| Compound | Case | Functional | Remark | q_Bader of the reacting H atom at the transition state [e] | q_Bader of the reacting Hf atom at the transition state [e] |
|---|---|---|---|---|---|
| non-crystalline HfO2 with 6.7 surface OH groups per square nanometer | reaction O-H* + HfCp(OMe)3 → O-Hf(C5H5)(OMe)2* + MeOH (HfCp(OMe)3 = (cyclopentadienyl)trimethoxohafnium) at a full inhibitor layer of bis(dimethylamino)dimethylsilane (bound by SiMe2(NMe2)2 + H* → SiC4H12N* + C2H7N; 1.7 per nm²), simulation cell cross-section 1.19 nm² | r²SCAN+rVV10 | includes a rearrangement of the surface; one patch of a glass that a learned potential made | 0.62 | 2.54 |